Computed values

crystal & space group & method & bulk elastic modulus [GPa] \\
\hline
Al$_2$NP & R$\bar{3}$m & PBE & 140 \\
ordered Mg$_{0.5}$Zn$_{0.5}$Se & R$\bar{3}$m & PBEsol & 73 \\
TiMo2 & P-3m1 & LDA & 229 \\
Y4Sb3P & Pm-3m & PBEsol & 70 \\